rev-vdW-DF2 predicts that the reaction Ru(dmpd)2* → Ru(CH3C(CH)CHC(CH2)CH3)(dmpd)* + H* on Ru(10-15) precovered with 5.9 O per nm² (1.69 nm² cell, dmpd: 2,4-dimethylpentadienyl) (remark: this method missed its lab check on clean surfaces' barriers; the layer rearranges into a higher form than its reference, and a lower one may exist; the search may have missed a lower arrangement of the layer) has an activation barrier from the adsorbed reactant of 0.44 eV and an energy of the transition state relative to the gas-phase reactant of -2.31 eV.

harmonic transition-state theory on rev-vdW-DF2 gives I abstraction from adsorbed SiI2N(C(CH3)(NCH3))(CH3), giving SiIN(C(CH3)(NCH3))(CH3)* and I*, on Ni/Si-terminated NiSi(010) (axes b < a < c) (remark: this method missed its lab check on barriers) a log10 of the forward rate constant in s⁻¹ (200 °C) of 12.0, a log10 of the forward rate constant in s⁻¹ (300 °C) of 12.1, a log10 of the forward rate constant in s⁻¹ (400 °C) of 12.1 and a log10 of the backward rate constant in s⁻¹ (300 °C, per site at unit coverages) of 6.8.

r2SCAN + T-matrix predicts that Er replacing Zn in wurtzite zinc monoxide (net charge +1 e) (remark: not checked against measurements; the defect's scattering is probably a little low; a charged defect's resonance can depend on the cell's size) has a lowest resonant phonon-scattering frequency (sharp or broad, from the scattering phase shifts) of 1.3 THz.

r²SCAN gives one impact of a neutral 25 eV Ar atom on hydroxylated monoclinic HfO2(-111), with 2.3 terminal OH and 2.3 bridging OH per nm², after adding 6.1 HF per nm² (incident along the normal, aimed at a point 0.1 Å from the highest Hf atom, on a line that passes 1.56 Å from H 0.9 Å above the top and 1.62 Å from H 0.8 Å above the top, slab at 0 K, at the moment of the greatest force on the projectile) (remark: not checked against measurements; one trajectory, not a mean) a potential energy (relative to the slab at rest and the projectile far away) of 9.25 eV.

rev-vdW-DF2 gives the band of the O-H stretch of hydrogen-bonded OH bonded to Si (one mode per cell) at the reacting site after the step O-MoCl3(OH)* + H2O → O-MoCl2(OH)2* + HCl (earlier: MoCl5 binds at O-H and loses Cl as HCl, then H2O replaces the grafted group's Cl with OH, releasing HCl) on α-cristobalite SiO2(101) with 4.9 single silanols per nm² (1.6 nm² cell) (remark: such values missed their lab check in r2SCAN+rVV10; the product may have lower forms) a harmonic wavenumber of 3418 cm-1.

r2SCAN+rVV10 gives single Cs atom on S-deficient freestanding monolayer 1T-ZrS2, with a closest pair of S atoms removed from the top and bottom surfaces (remark: this method missed its lab check; the empty opening is metastable) a binding energy (at its deepest site, against the free atom, positive if bound) of 2.84 eV, an energy relative to the free atom (at the transition state for passing through) of 0.02 eV, an energy relative to bulk Cs (at its deepest site) of -2.07 eV, an energy relative to bulk Cs (at the transition state for passing through) of 0.80 eV, an energy relative to an adatom on the pristine sheet (at its deepest site) of 0.37 eV and an energy relative to an adatom on the pristine sheet (at the transition state for passing through) of 3.23 eV.

HSE06 band edges on the r2SCAN+rVV10 line-up predicts that a wurtzite Al0.67Sc0.33N(0001) capacitor with short-circuited Mo(110) electrodes (8 cation planes thick, ordered alloy with zigzag chains of the rarer cation, bcc Mo strained to fit the film, abrupt single-domain model, with 1 N removed and 1 O added for each outermost cation at its top interface, polarized away from the top interface) (remark: this method missed its lab check) has an electron barrier (interface that the polarization points away from) of 1.32 eV, an electron barrier (interface that the polarization points toward) of 1.80 eV, a hole barrier (interface that the polarization points away from) of 3.00 eV and a hole barrier (interface that the polarization points toward) of 2.51 eV.

rev-vdW-DF2 predicts that the band of the C-H stretch of CH3 bonded to three Mo (the 2nd highest in wavenumber of 3 such; one mode per cell) at the reacting site after the step InMe3 → InMe2* + Me* on clean Mo(110) surface (slab model with a cell area of 1.1 nm²) (remark: not checked against measurements; the product may have lower forms) has an infrared intensity (per cell, field normal to the surface) of 0.1 km/mol.

LAK on r2SCAN geometries gives an In atom (neighbours O at 2.00, 2.11, 2.23 and 2.38 Å; H at 2.08 Å; nearest metal Zn at 2.88 Å; 2.03 Å from the defect) at an O vacancy holding one H (charge 0; as H on metal; the missing O was bonded to 3 In; nearest metals In at 2.0 Å, In at 2.0 Å, In at 2.3 Å, Zn at 2.8 Å and Zn at 3.0 Å) in amorphous mixed oxide of indium, gallium and zinc in the atomic proportions 4:2:3 (remark: not checked against measurements; a learned potential made the glass; it may ionize in a larger cell; the isotropic part lacks core polarization; this form is never the stable one in HSE06) an isotropic ¹¹⁵In hyperfine coupling of 231 MHz, a principal ¹¹⁵In hyperfine value (smallest in size) of 189 MHz, a principal ¹¹⁵In hyperfine value (middle in size) of 199 MHz and a principal ¹¹⁵In hyperfine value (largest in size) of 305 MHz.

DD-PBE0 on HSE06 geometries predicts that the complex formed by C replacing Al and Zr replacing Al in alpha-aluminum(III) oxide (charge -1, spin 1/2, about C1 symmetry, nucleus: Al with 6 O at 1.81 to 2.04 Å, 3.13 Å from the atom with the most spin) (remark: this charge is never the stable one; the isotropic part lacks core polarization) has an isotropic ²⁷Al hyperfine coupling a of 16.7 MHz and an axial ²⁷Al hyperfine coupling b (A∥ = a + 2b) of 1.72 MHz.

HSE06 gives the complex formed by substitutional Al and substitutional Bi in diamond-cubic germanium [Fd-3m] (at the measured lattice, charge 0, C3v symmetry, local vibrational mode: the highest of 2, 2-fold degenerate) a harmonic wavenumber (64-site cell, one k-point) of 406 cm-1.

r2SCAN ΔSCF on r2SCAN+rVV10 geometries gives a surface Ge atom (bonded to H, Si and Ge, and to S of the adsorbate; 0.1 Å below the adsorbate-free surface's top heavy atom) beside reacted SF4 (split into F3S (on Ge) and F (on Si)) on Si0.5Ge0.5(100)-(2×1):H with one H per dimer atom (adsorbate coverage of 0.82 per nm²) (remark: its lab check passed, but had no case like this; one random arrangement of the alloy; a 3p hole stands in for the 3d one; other products may be lower) a core-level Ge 3d5/2 binding energy (from the vacuum level of the adsorbate-free surface, calibrated to one measured line) of 34.27 eV, a core-level Ge 3d5/2 binding-energy shift (relative to the substrate's own line) of 0.63 eV, an initial-state part of the Ge 3d5/2 shift (relative to the substrate's own line) of 0.37 eV and a final-state (screening) part of the Ge 3d5/2 shift (relative to the substrate's own line) of 0.26 eV.

LC-ωPBE-D3(BJ)/SMD//B3LYP-D4 gives HF2⁻-mediated Si–O bond scission in aqueous Si(OH)3-OHf(OH)3 (a molecular model of hafnium silicate) (explicit solvation by 3 further H2O, 1 mol dm⁻³ etchant, by an associative mechanism) (remark: this method missed its lab check; the metal has fewer neighbors than in many solids, so may react far more easily than its film; the metal may hold too few waters; forms with a further bridge, which can be much lower, were left out) a Gibbs energy barrier at 25 °C (largest rise from the reactants or any minimum reached first) of 62.8 kJ/mol and a log10 of the Eyring rate per bond in s⁻¹ (25 °C, 1 mol/L of etchant) of 1.8.

r2SCAN+rVV10 predicts that one H2O molecule in GeSe glass (single-cell bottleneck, center-to-nearest-atom distance 2.62 Å in the pristine glass, closest approach 2.33 Å between H and Se) (remark: a learned potential made the glass) has a length of the hop over the barrier of 3.7 Å, a largest net move of an atom of the glass in the hop over the barrier of 0.5 Å, a barrier of that single hop from its shallower side (at coarser settings) of 0.30 eV and a barrier of that single hop from its deeper side (at coarser settings) of 0.43 eV.

r2SCAN on HSE06 geometries predicts that Cu replacing Y in bixbyite yttrium sesquioxide (charge +1, spin 1/2, on the Y site with 6 O at a mean 2.28 Å, about C1 symmetry, nucleus: O with 1 Cu at 1.91 Å and 3 Y at 2.35 to 2.74 Å, 3.05 Å from the atom with the most spin) has a quadrupole coupling eQVzz/h of ¹⁷O of -7.43 MHz and a net spin on the atom (in its Voronoi cell) of 0.046 electrons.

transition-state theory on r2SCAN+rVV10 gives a single In adatom at a close-packed step of Pt(100) (remark: this method missed its lab check on barriers; the program warned about an electronic state) a rate per path of descending the step by a hop (25 °C) of 5.2 s⁻¹, a rate per path of descending the step by a hop (100 °C) of 1200 s⁻¹, a rate per path of descending the step by a hop (250 °C) of 640000 s⁻¹ and a rate per path of descending the step by a hop (400 °C) of 2e+07 s⁻¹.

rev-vdW-DF2 + harmonic transition-state theory gives out-diffusion of S at the γ-TiAl(110) surface terminated by Al (indices of the four-atom cell, 1.5 S atoms/nm², from its most stable site up to 2.15 Å deep to that on the surface) (remark: not checked against measurements; metastable, as a structure with a displaced host atom lies lower; the saddle leads to a state with a displaced host atom) a log10 of the rate constant in s⁻¹ (200 °C) of 4.9, a log10 of the rate constant in s⁻¹ (300 °C) of 6.3 and a log10 of the rate constant in s⁻¹ (400 °C) of 7.3.

r2SCAN+rVV10 gives the reaction SiCl3* → SiCl2* + Cl* (further dissociation; following Si2Cl6 → SiCl3* + SiCl3*; the grafted Si is bonded to one N of the surface; SiCl3 = trichlorosilyl) on bare β-Si3N4(0001) (1.50 nm² cell) (remark: not checked against measurements; the starting surface has a lower form) a reaction energy (to the product, at the best site found) of -0.67 eV.

TASK on r2SCAN geometries gives H_O-doped MgZnO2 (Pmc21) at 6.25% site fraction, 2.6×10²¹ H/cm³ (ordered alloy, periodic array of neutral dopants, site beside 2 Mg and 2 Zn, at the undoped r2SCAN lattice, site symmetry m, no spin-orbit coupling) (remark: the same calculation in HSE06 missed its lab check; another form is close in energy, and other methods may prefer it) a computed change in the band gap on doping (between the host-like band edges) of 0.382 eV.

LC-ωPBE-D3(BJ)/SMD//B3LYP-D4 gives the aqueous cleavage of the Si-O bond of Si(CH3)(OH)2-OH (a cluster model of a low-k organosilicate) by HF with H3O⁺ (3 further explicit waters, etchant at 1 mol/L, its parts already together, associative path) (remark: this method missed its lab check) a Gibbs energy of the product complex relative to the separated reactants (25 °C) of -7.4 kJ/mol.

ωB97M-V/SMD//B3LYP-D4 predicts that neutral Si–O bond hydrolysis in Si(OH)2F–OSi(OH)3 (SiO2 cluster model) in water (pure water, 6 explicit water molecules added, via the associative pathway) (remark: this method missed its lab check) has a Gibbs energy barrier at 25 °C (largest rise from the reactants or any minimum reached first) of 42.1 kJ/mol and a log10 of the Eyring rate per bond in s⁻¹ (25 °C, in pure water) of 5.4.

RPBE//r2SCAN+rVV10 predicts that the removal of one surface atom as HfF4(g) on initially clean HfN(100) after adsorption of 19.6 F atoms per nm² (in-plane supercell area: 0.81 nm2) (remark: not checked against measurements; a rebuilt layer, which a real surface needn't reach; an upper bound; its electronic state is in doubt; the slab may be too thin) has a removal energy (at the easiest site found, with any ligands taken from the surface) of 2.15 eV.

ωB97M-V//ωB97X-D3(BJ) gives the ligand swap between (COD)Pt(CH3)2 and GeH4 in the gas phase, forming (COD)PtH(CH3) + GeH3CH3 (cod: 1,5-cyclooctadiene) (remark: not checked against measurements) a transition-state enthalpy at 298 K (relative to the separated reactants, singlet path, step 2 of 2) of 115.3 kJ/mol.

LAK on r2SCAN geometries gives an O atom (bonded to 1 In, 1 Ga and 1 Zn; 2.53 Å from the defect) at an O vacancy holding one H (charge -1; as H on metal; the missing O was bonded to 1 In and 2 Ga; nearest metals Ga at 1.7 Å, Ga at 1.8 Å, In at 2.4 Å, Zn at 2.8 Å and Zn at 3.2 Å) in InGaZnO4 in the amorphous phase (remark: such values missed their lab check; a learned potential made the glass; metals trap two of the electrons, and in HSE06 such forms are almost never as stable as charge +1) a quadrupole coupling C_Q of ¹⁷O of 4.72 MHz.

HSE06 on r2SCAN geometries predicts that the recoil ejection of NH from the surface of GaN(10-10) with every top-layer Ga capped by one OH group and every top-layer N capped by one H (T = 0 K, supercell area 0.99 nm², outward normal recoil of the whole NH species, with its N atom 2.22 Å deeper than the topmost atom and 3 N–Ga bonds to the surface) (remark: not checked against measurements) has a frozen-atom removal energy (to take neutral NH far away with every atom frozen) of 6.54 eV.

r²SCAN gives an unsupported 0.99-nm-thick nanosheet with (110) faces, made of copper dialuminide [I4/mcm] (ordered chlorine adsorption at 4.9 atoms/nm² on the upper face of a slab of 9 atomic planes, each side ending in Al initially 1.35 Å from the Al plane beneath) (remark: not checked against measurements) an adsorption energy per Cl atom (against ½ Cl2, negative if bound, without zero-point energy) of -2.59 eV.

r2SCAN+rVV10 predicts that a shorted capacitor of polar (Pca21) Hf0.5Zr0.5O2 (001) on Ti-ended TiN(111) and under Au(111) (8 cation planes thick, ordered alloy, rock-salt TiN and fcc Au strained to fit the film, abrupt single-domain model, polarization counted from cubic fluorite, polarized away from the top interface, planes counted from the interface that the polarization points away from) (remark: not checked against measurements; the film became distorted at an interface) has a mean cation Bader charge in cation plane 7 of 2.55 e and a mean cation Bader charge in cation plane 8 of 2.01 e.

r2SCAN+rVV10 with HSE06 band edges gives H replacing Sb in ordered Ga0.5Al0.5Sb [P-4m2] (chemically ordered alloy) (remark: a charge may not be stable; spin-orbit coupling matters here, and is left out) a transition level above valence band (+2/0) of 0.26 eV and a transition level below conduction band (+2/0) of 0.83 eV.

PBEsol predicts that Pb replacing In in zinc blende indium monoarsenide (net charge +1 e) (remark: the host's gap nearly or wholly closes in this functional) has an on-site force constant of Pb (in any direction) of 8.3 eV/Å².

r²SCAN gives an In atom (bonded to 6 O; 3.87 Å from the defect) at an O vacancy (charge +2; the missing O was bonded to 3 In; nearest metals In at 1.9 Å, In at 2.0 Å, In at 2.2 Å, In at 3.7 Å and In at 3.9 Å) in amorphous In-Zn-O with In:Zn = 5:1 (remark: not checked against measurements; a learned potential made the glass; without the cell's charged background, about 0.2 eV higher per unit of positive charge; with the core hole its sign may differ) an initial-state In 1s binding-energy shift (relative to its element's mean in the defect-free film) of -0.15 eV and an initial-state In 1s binding-energy shift (relative to the same atom without the defect) of -0.16 eV.

HSE06 predicts that an Ag interstitial in α-gallium sesquioxide [R-3c] (chemical potentials referenced to the elemental phases) (remark: a lower state may be missing; the guest may have taken a host atom's site; not checked against measurements) has a formation energy with Fermi level at valence band top (charge +4) of -0.50 eV.

G0W0@ωB97X-D3(BJ)//ωB97X-D3(BJ) predicts that gaseous Sb(CF3)Cl2 (name: dichloro(trifluoromethyl)antimony) has a binding energy of occupied level 1 (counted from the highest, with levels of like energy grouped) of 10.6 eV.